| Compound | System | Functional | Remark | Result |
|---|---|---|---|---|
| bare Mo(110) slab | reaction [C4H7O]* + MoF6 → F* + [C4H7O]MoF5* at a full inhibitor layer of butanal (bound by butanal → C4H7O* + ½ H2; 5.9 per nm²), less one molecule per cell,, in-plane cell area 1.54 nm² | optB88-vdW//r2SCAN+rVV10 | not checked against measurements | ΔE, separated reactants → adsorbed products -1.36 eV |
| clean p(2×2)-reconstructed Ge(100) surface with asymmetric dimers | Si2H6 adsorbed, in-plane cell area 1.28 nm² | transition-state theory on r2SCAN+rVV10 | - | activation energy of non-dissociative desorption at 250 °C (Arrhenius) 0.47 eV; log10 of the pre-exponential for desorption of the adsorbed molecule without reaction, in s⁻¹, at 250 °C 15.5; log10(k<sub>des</sub>/s⁻¹) for molecular desorption at 150 °C 10.0; log10(k<sub>des</sub>/s⁻¹) for molecular desorption at 250 °C 11.1; log10(k<sub>des</sub>/s⁻¹) for molecular desorption at 350 °C 11.8; log10(k<sub>des</sub>/s⁻¹) for molecular desorption at 450 °C 12.2 |
| bare TiN(100) | reaction [C2H5S]* + Ru(EtCp)2 → EtCp* + [C2H5S]Ru(EtCp) (Ru(EtCp)2 = bis(ethylcyclopentadienyl)ruthenium) at a full inhibitor layer of diethyl sulfide (bound by Et2S → C2H5S* + C2H5*; 2.2 per nm²), less one molecule per cell,, 1.78 nm² cell | optB88-vdW//r2SCAN+rVV10 | not checked against measurements | net reaction energy with reactants and products at infinite separation 2.31 eV |
| bare Pt(111) slab | reaction Ru(EtCp)(dmpd) → C14H19Ru* + H* (by C-H scission; Ru(EtCp)(dmpd) = (2,4-dimethylpentadienyl)(ethylcyclopentadienyl)ruthenium), in-plane cell area 1.07 nm² | r2SCAN+rVV10 | this method missed its lab check on barriers; a higher saddle may lie on the way; crowded by its periodic images; its electronic state is in doubt; the adsorbed molecule has a nearly broken bond | transition-state energy relative to the adsorbed state 0.91 eV |
| bare (110) face of NiAl | reaction [C4H9S]* + MoO2Cl2 → Cl* + [C4H9S]MoO2Cl at a full inhibitor layer of butanethiol (bound by BuSH → C4H9S* + ½ H2; 6.5 per nm²), less one molecule per cell,, in-plane cell area 0.92 nm², pressure of the gas 10 Pa | transition-state theory on r2SCAN+rVV10 | not checked against measurements; from a constrained structure, not a true saddle; the adsorbed precursor is ionized, so this holds only at about one per cell; the products lie above the transition state; the reference layer relaxed to a lower form; the top may be a constrained point on the way into the layer; with estimated vibrations | Arrhenius activation energy of the reaction from the adsorbed state at 400 °C 0.09 eV; log10 of the pre-exponential factor for the reaction from the adsorbed state in s⁻¹ at 400 °C 11.6; common logarithm of the forward reaction rate coefficient (per second, from the adsorbed state) at 400 °C 10.9 |
| bare Ir(111) slab | reaction HfCp(NMe2)3 → C11H22HfN3* + H* (by C-H scission; HfCp(NMe2)3 = (cyclopentadienyl)tris(dimethylamido)hafnium), in-plane cell area 1.02 nm², pressure of the gas 10 Pa | transition-state theory on rev-vdW-DF2//r2SCAN+rVV10 | this method missed its lab check on sticking probabilities; crowded by its periodic images | log k<sub>b</sub> (base 10, backward reaction, s⁻¹) at 250 °C 5.8; log10 of the reaction probability at 250 °C 0.0 |
| bare Cu(111) | reaction Ru(tmm)(CO)3 → Ru(tmm)(CO)2* + CO* (Ru(tmm)(CO)3 = tricarbonyl(trimethylenemethane)ruthenium) at a full inhibitor layer of benzotriazole (bound by benzotriazole → C6H4N3* + ½ H2; 4.7 per nm²), 1.48 nm² cell, gas at 10 Pa | transition-state theory on optB88-vdW//r2SCAN+rVV10 | not checked against measurements; a surface atom is drawn up, over an unknown barrier; from a constrained structure, not a true saddle; with estimated vibrations | common logarithm of the forward reaction rate coefficient (per second, from the adsorbed state) at 250 °C -13.6; log10 of the reaction probability at 250 °C -26.9 |
| amorphous-like RuO<sub>2</sub> layer on Ru(0001) with 3.8 surface OH per nm² (modelling Ru's native oxide) | H2O adsorbed on a full inhibitor layer of acetic acid (bound by AcOH + OH* → C2H3O2* + H2O; 3.8 per nm²), in-plane cell area 1.57 nm² | optB88-vdW//r2SCAN+rVV10 | r2SCAN+rVV10 missed its lab check on layers' densities and losses; its electronic state is in doubt; one patch of a glass that a learned potential made | molecular adsorption energy (negative if bound) -1.16 eV |
| bare Ru(0001) | reaction Ru(EtCp)2 → C14H17Ru* + H* (by C-H scission; Ru(EtCp)2 = bis(ethylcyclopentadienyl)ruthenium) at a full inhibitor layer of phenol (bound by phenol → C6H5O* + ½ H2; 2.5 per nm²), 1.57 nm² cell, gas at 10 Pa | transition-state theory on r2SCAN+rVV10 | not checked against measurements; assumes that the H is carried off; the inhibitors move aside, over an unknown barrier; with estimated vibrations | log10 of the net turnover frequency in s⁻¹ at 150 °C, neglecting competing reactions -19.4; log10 of the net turnover frequency in s⁻¹ at 250 °C, neglecting competing reactions -16.0; log10 of the net turnover frequency in s⁻¹ at 350 °C, neglecting competing reactions -13.6 |
| amorphous HfO<sub>2</sub> surface with an OH density of 6.7 nm⁻² | reaction SiMe2(nOct)(NMe2) → SiMe2(nOct)* + NMe2* (SiMe2(nOct)(NMe2) = (dimethylamino)dimethyl(octyl)silane), in-plane cell area 2.39 nm² | r2SCAN+rVV10 | one patch of a glass that a learned potential made | Bader charge of the reacting Hf atom at the transition state 2.69 e; Bader charge of the reacting O atom at the transition state -1.48 e; Bader charge of the reacting Si atom at the transition state 2.95 e; Bader charge of the reacting N atom at the transition state -1.24 e |
| methylated amorphous SiO<sub>2</sub> with 2.8 Si-CH<sub>3</sub>/nm² and 1.4 OH/nm² (model of SiOCH) | reaction Ru(PhEt)(Et-chd) → Ru(PhEt)* + Et-chd (Ru(PhEt)(Et-chd) = (1-ethyl-1,4-cyclohexadiene)(ethylbenzene)ruthenium) at a full inhibitor layer of bis(dimethylamino)dimethylsilane (bound by SiMe2(NMe2)2 + H* → SiC4H12N* + C2H7N; 0.7 per nm²), in-plane cell area 1.45 nm², pressure of the gas 10 Pa | transition-state theory on r2SCAN+rVV10 | not checked against measurements; a spectator ligand has slipped on or left its metal; no saddle was found; one patch of a glass that a learned potential made; the products lie above the transition state; the slab may have a lower form; with estimated vibrations | log10 of the net turnover frequency in s⁻¹ at 150 °C, neglecting competing reactions -35.1; log10 of the net turnover frequency in s⁻¹ at 250 °C, neglecting competing reactions -27.6; log10 of the net turnover frequency in s⁻¹ at 350 °C, neglecting competing reactions -22.5 |
| bare Rh(111) slab | tetrakis(dimethylamido)hafnium adsorbed on a full inhibitor layer of aniline (bound by aniline → C6H6N* + ½ H2; 3.0 per nm²), less one molecule per cell,, in-plane cell area 0.99 nm² | r2SCAN+rVV10 | not checked against measurements; r2SCAN+rVV10's magnetism here may be an artefact | molecular adsorption energy (negative if bound) -1.44 eV |
| bare W(110) slab | reaction [C8H17S]* + HfCp(NMe2)3 → NMe2* + [C8H17S]Hf(C5H5)(NMe2)2 (HfCp(NMe2)3 = (cyclopentadienyl)tris(dimethylamido)hafnium) at a full inhibitor layer of 1-octanethiol (bound by OctSH → C8H17S* + ½ H2; 6.1 per nm²), less one molecule per cell,, in-plane cell area 1.48 nm² | optB88-vdW//r2SCAN+rVV10 | not checked against measurements; an inhibitor lifts off the surface, over an unknown barrier; from a constrained structure, not a true saddle | transition-state energy relative to the separated reactants 5.95 eV; transition-state energy relative to the adsorbed state 6.76 eV |
| amorphous Al<sub>2</sub>O<sub>3</sub> surface with an OH density of 7.2 nm⁻² | reaction O-H* + MoO2(acac)2 → O-MoO2(acac)* + Hacac (MoO2(acac)2 = bis(acetylacetonato)dioxomolybdenum) at a full inhibitor layer of bis(dimethylamino)dimethylsilane (bound by SiMe2(NMe2)2 + H* → SiC4H12N* + C2H7N; 1.8 per nm²), in-plane cell area 1.11 nm², pressure of the gas 10 Pa | transition-state theory on r2SCAN+rVV10 | not checked against measurements; a higher saddle may lie on the way; an unconfirmed saddle; crowded by its periodic images; one patch of a glass that a learned potential made; the slab has a lower form; with estimated vibrations | Arrhenius activation energy of the reaction from the adsorbed state at 250 °C 0.80 eV; log10 of the pre-exponential factor for the reaction from the adsorbed state in s⁻¹ at 250 °C 10.1; common logarithm of the forward reaction rate coefficient (per second, from the adsorbed state) at 250 °C 2.3 |
| (0001) facet of wurtzite-type ZnO bearing 5.6 bridging hydroxyl (OH) groups per square nanometer | reaction MoCl5 → MoCl4* + Cl* at a full inhibitor layer of aniline (bound by aniline + OH* → C6H6N* + H2O; 4.9 per nm²), less one molecule per cell,, in-plane cell area 1.44 nm², pressure of the gas 10 Pa | transition-state theory on HSE06-D3(BJ)//r2SCAN+rVV10 | not checked against measurements; from a constrained structure, not a true saddle; in the adsorbed product the ligand only bridges to the surface; its electronic state is in doubt; other bonds change too; the inhibitors move aside, over an unknown barrier; the polar slab has an unscreened field; the top may be a constrained point on the way into the layer; the top of the way in, as none of the reaction's own was located; with estimated vibrations | log k<sub>b</sub> (base 10, backward reaction, s⁻¹) at 400 °C 9.0 |
| OH-terminated hexagonal La<sub>2</sub>O<sub>3</sub>(0001) at a coverage of 10.0 OH nm⁻² | reaction Ru(tmm)(CO)3 → RuC7H6O3* (in which the surface's O-H bond parts; Ru(tmm)(CO)3 = tricarbonyl(trimethylenemethane)ruthenium) at a full inhibitor layer of aniline (bound by aniline + OH* → C6H6N* + H2O; 3.3 per nm²), in-plane cell area 1.20 nm² | HSE06-D3(BJ)//r2SCAN+rVV10 | not checked against measurements; the inhibitors move aside, over an unknown barrier; the slab has a lower form; the surface has many forms, and lower ones may exist | transition-state energy relative to the separated reactants 1.20 eV; transition-state energy relative to the adsorbed state 1.93 eV; change in transition-state energy due to the inhibitor (inhibited − uninhibited, most favorable site on each) 1.42 eV |
| hydroxylated rutile SnO<sub>2</sub>(110) carrying 4.7 terminal OH per nm² and 4.7 bridging OH per nm² | tetrakis(dimethylamido)hafnium adsorbed on a full inhibitor layer of (dimethylamino)trimethylsilane (bound by SiMe3(NMe2) + H* → SiC3H9* + C2H7N; 2.3 per nm²), in-plane cell area 1.29 nm², pressure of the gas 10 Pa | transition-state theory on r2SCAN+rVV10 | not checked against measurements; sensitive to the slab's thickness; with estimated vibrations | log10 of the fractional coverage of physisorbed or chemisorbed intact molecules in equilibrium with the gas at 250 °C, not counting reactions -10.4 |
| amorphous Ta<sub>2</sub>O<sub>5</sub> with adsorbed O-MoO<sub>2</sub>(acac)* (OH density 4.7 per nm²) from the reaction of MoO<sub>2</sub>(acac)2 with O-H* that releases acetylacetone | reaction MoO2(acac)* + H2 → MoHO(OH)(acac)*, in-plane cell area 1.27 nm² | HSE06-D3(BJ)//r2SCAN+rVV10 | not checked against measurements; one patch of a glass that a learned potential made; the precursor's own reaction is doubtful; the reference surface relaxed to a lower form; the slab has a lower form | transition-state energy relative to the adsorbed state 1.74 eV; transition-state energy relative to the separated reactants 1.60 eV; ΔE, separated reactants → adsorbed products 0.74 eV |
| (0001)-oriented 4H-SiC whose topmost Si atoms each carry one OH | reaction O-H* + Hf(MeCp)2Me(OMe) → O-Hf(MeCp)2Me* + MeOH (Hf(MeCp)2Me(OMe) = methoxo(methyl)bis(methylcyclopentadienyl)hafnium), in-plane cell area 0.98 nm², pressure of the gas 10 Pa | transition-state theory on ωB97M-V//r2SCAN+rVV10 | r2SCAN+rVV10 missed its lab check on sticking probabilities; on the hexagonally stacked one of this polytype's two terraces; with estimated vibrations | common logarithm of the forward reaction rate coefficient (per second, from the adsorbed state) at 250 °C -4.9 |
| clean NiSi(010) facet (space group No. 62 in the Pnma setting, shortest lattice vector b) | reaction Hf(NEtMe)4 → HfC9H24N3* + C3H8N* (Hf(NEtMe)4 = tetrakis(ethylmethylamido)hafnium), in-plane cell area 2.26 nm² | optB88-vdW//r2SCAN+rVV10 | not checked against measurements; the slab has a lower form | ΔE, separated reactants → adsorbed products -2.94 eV |
| (0001) face of AlN with NH<sub>2</sub> on three quarters of the surface aluminum atoms and NH<sub>3</sub> on the remainder, after MoOF<sub>4</sub> converts one N-H* site to N-MoOF<sub>3</sub>* with loss of HF | H2 adsorbed, in-plane cell area 1.00 nm² | optB88-vdW//r2SCAN+rVV10 | not checked against measurements; the polar slab has an unscreened field; the precursor's own reaction is doubtful; the reference surface relaxed to a lower form | molecular adsorption energy (negative if bound) -0.07 eV |
| Si(100)-(2×1) surface with one OH and one H per dimer and all OH groups aligned on one side of the row | reaction O-H* + RuCp2 → O-Ru(C5H5)* + CpH (RuCp2 = bis(cyclopentadienyl)ruthenium), in-plane cell area 1.18 nm² | ωB97M-V//r2SCAN+rVV10 | r2SCAN+rVV10 missed its lab check on barriers | transition-state energy relative to the adsorbed state 2.61 eV; transition-state energy relative to the separated reactants 1.70 eV |
| Si<sub>0.5</sub>Ge<sub>0.5</sub>(100) carrying OH on the Si and H on the Ge of each dimer, alternately on either side of the row | bis(ethylcyclopentadienyl)ruthenium adsorbed, in-plane cell area 1.22 nm² | transition-state theory on HSE06-D3(BJ)//r2SCAN+rVV10 | not checked against measurements; one random arrangement of the alloy | activation energy of non-dissociative desorption at 250 °C (Arrhenius) 0.96 eV; log10(k<sub>des</sub>/s⁻¹) for molecular desorption at 150 °C 6.0; log10(k<sub>des</sub>/s⁻¹) for molecular desorption at 250 °C 8.2; log10(k<sub>des</sub>/s⁻¹) for molecular desorption at 350 °C 9.7; log10(k<sub>des</sub>/s⁻¹) for molecular desorption at 450 °C 10.7 |
| wurtzite CoO(0001) with 5.7 bridging OH per nm² (a model of cobalt's native oxide) | H2O adsorbed on a full inhibitor layer of ethanol (bound by EtOH + OH* → C2H5O* + H2O; 5.7 per nm²), 1.40 nm² cell | transition-state theory on HSE06-D3(BJ)//r2SCAN+rVV10 | r2SCAN+rVV10 missed its lab check on layers' densities and losses; includes a rearrangement of the surface; the reference surface relaxed to a lower form | activation energy of non-dissociative desorption at 250 °C (Arrhenius) 0.70 eV; log10(k<sub>des</sub>/s⁻¹) for molecular desorption at 150 °C 9.2; log10(k<sub>des</sub>/s⁻¹) for molecular desorption at 250 °C 10.8; log10(k<sub>des</sub>/s⁻¹) for molecular desorption at 350 °C 11.8; log10(k<sub>des</sub>/s⁻¹) for molecular desorption at 450 °C 12.6 |
| a-WO<sub>3</sub> (4.1 OH nm⁻²), modelling the native oxide of tungsten, bearing the surface product of O-H* + MoCl<sub>5</sub> → O-MoCl<sub>4</sub>* + HCl | reaction MoCl4* + H2 → MoHCl3* + HCl, in-plane cell area 1.46 nm², pressure of the gas 10 Pa | transition-state theory on rev-vdW-DF2//r2SCAN+rVV10 | not checked against measurements; one patch of a glass that a learned potential made; the precursor's own reaction is doubtful | Arrhenius activation energy of the reaction from the adsorbed state at 250 °C 0.99 eV; common logarithm of the forward reaction rate coefficient (per second, from the adsorbed state) at 250 °C -0.1; log k<sub>b</sub> (base 10, backward reaction, s⁻¹) at 250 °C 11.6; log10 of the reaction probability at 250 °C -12.0 |
| bare TaN(100), cubic phase, distorted | reaction Ru(chd)(CO)3 → RuC9H8O3* (in which its C bonds to the surface's N; Ru(chd)(CO)3 = tricarbonyl(1,3-cyclohexadiene)ruthenium), in-plane cell area 1.54 nm², pressure of the gas 10 Pa | transition-state theory on rev-vdW-DF2//r2SCAN+rVV10 | this method missed its lab check on sticking probabilities; a structure isn't fully relaxed; its electronic state is in doubt; the ideal slab's distortion is peculiar to this cell; the product can fall back, so it assumes a further step that takes 1 s; with estimated vibrations | log10 of the net turnover frequency in s⁻¹ at 150 °C, neglecting competing reactions -3.4; log10 of the net turnover frequency in s⁻¹ at 250 °C, neglecting competing reactions -2.4; log10 of the net turnover frequency in s⁻¹ at 350 °C, neglecting competing reactions -1.7; log10 of the net turnover frequency in s⁻¹ at 450 °C, neglecting competing reactions -1.2 |